{"formula": "monoclinic AlAs5In4", "sg": "Cm, no. 8", "case": "-1.5% biaxial strain in the (100) plane", "xc": "DFT-PBEsol", "energy relative to the unstrained cell [meV/atom]": 4.252, "mean in-plane stress, positive in tension [GPa]": -1.688}
{"formula": "tetragonal Pd2Ti", "sg": "I4/mmm, no. 139", "case": "+3% uniaxial strain along [100], other dimensions held", "xc": "TASK", "density of states within about 0.2 eV of the Fermi level [states/eV per atom]": 0.578, "mean Fermi velocity [10⁵ m/s]": 3.641}
{"formula": "tetragonal In4Sb2SeSn", "sg": "I-42m, no. 121", "xc": "DFT-PBEsol", "formation energy [eV per atom]": -0.12}
{"formula": "cubic Ag4AuHf", "sg": "F-43m, no. 216", "case": "on the lattice of HfAuCu4", "xc": "hybrid DFT (HSE06)", "density of states within about 0.2 eV of the Fermi level [states/eV per atom]": 0.452}
{"formula": "trigonal S5Se2TeZn8", "sg": "P3m1, no. 156", "xc": "LAK", "mean electron effective mass [electron masses]": 0.20}
{"formula": "orthorhombic hafnium trisulphide (HfS3)", "sg": "Cmcm, no. 63", "case": "+1% biaxial strain in the (010) plane", "xc": "r2SCAN+D3(BJ)", "volume [Å³ per atom]": 21.0}
{"formula": "HfZrLiCuSn4", "sg": "Pmm2", "xc": "DFT (LDA)", "remark": "doubtful: it includes the strain energy of another functional's geometry", "formation energy [eV per atom]": -0.35}
{"formula": "monoclinic GeRh2SiSr", "sg": "Cm, no. 8", "xc": "vdW-DF-cx", "density of states within about 0.4 eV of the Fermi level [states/eV per atom]": 0.354}